* MoF6 on mixed F/NH-terminated β-Si3N4(0001), 6.0 F and 6.0 NH per nm², molecular adsorbate, areal density 0.67 nm⁻²: r2SCAN+rVV10 (remark: the gap nearly closes, so it's sensitive to the cell and method) minimum non-bonding separation of adsorbate F from surface H 2.27 Å, largest change in Mo-F bond length on adsorption 0.026 Å